formula; space group; case; method; result
Rb2NaInBr4; P2/m; -; TASK; effective mass of electrons 0.80 m0
alpha-Ti; -; sheared by +3% between the [11-20] and [1-100] axes; DFT-r2SCAN; lowest optical-branch frequency at the BZ center (negative for an imaginary mode) 144.1 cm-1
SrCaSc2As2O2; Pm; -; DFT-r2SCAN; "density 3.819 g/cm^3; average nearest-neighbour interatomic distance 2.318 angstrom; a-axis length 6.162 angstrom; b 4.102 angstrom; lattice constant c 6.871 angstrom; angle between the a and c axes of the conventional cell 90.00 deg"
LiZnBO3; P-1, triclinic; -; HSE06+BSE; "Eb^exc of the direct-exciton ground state 0.730 eV; refractive index at λ = 589 nm from the Bethe–Salpeter equation 1.799"
SrAu2AgAl2 intermetallic; C2/m, monoclinic; -; PET-OMat-S (machine-learned potential); volume per atom 22 Å3/atom
HfTa2CN2; Immm, orthorhombic; -; PET-OMat-S (machine-learned potential); volume per atom 11 Å3/atom
CsCl-type RuAl; -; +1.5% (110) biaxial strain; DFT-PBEsol; lowest optical-branch frequency at the BZ center (negative for an imaginary mode) 291.2 cm-1
cesium rubidium tungsten fluoride (CsRbWF6); P3m1, trigonal; -; OFR2; formation energy from the elements -2.6 eV per atom